First-principles data

Within RPBE, fcc Cu Σ5(210)[001] STGB (Te on a host site at the boundary) (GB coverage: 1 Te/(0.14 nm²), loading: tension along the GB normal, T: 0 K, lateral lattice: fixed, bicrystal: 30 sites, min. width: 3.6 Å, GB spacing: 12 Å) (remark: not checked against measurements) is found to have a theoretical tensile strength change compared with the solute-free boundary of -48.5 %.
Within PBEsol, Ni substituting for W at the Σ9 (114)[1-10] symmetric tilt grain boundary in bcc W (GB coverage: 1 Ni/(0.21 nm²), loading: tension along the GB normal, T: 0 K, lateral lattice: fixed, bicrystal: 34 sites, min. width: 4.5 Å, GB spacing: 13 Å) (remark: not checked against measurements) is found to have a theoretical tensile strength change compared with the solute-free boundary of -11.4 %.
Within r²SCAN, interstitial H at the Σ5 (310)[001] symmetric tilt grain boundary in bcc Mo (GB coverage: 1 H/(0.31 nm²), loading: tension along the GB normal, T: 0 K, lateral lattice: fixed, bicrystal: 52 sites, min. width: 5.2 Å, GB spacing: 13 Å) (remark: not checked against measurements) is found to have a theoretical tensile strength change compared with the solute-free boundary of -12.1 %.
Within RPBE, Bi substituting for Al at the Σ7 (321)[-111] symmetric tilt grain boundary in fcc Al (GB coverage: 1 Bi/(0.30 nm²), loading: tension along the GB normal, T: 0 K, lateral lattice: fixed, bicrystal: 52 sites, min. width: 4.9 Å, GB spacing: 14 Å) (remark: not checked against measurements; the boundary with Bi gave way in part first, so it may depend much on the loading steps) is found to have a theoretical tensile strength change compared with the solute-free boundary of -24.9 %.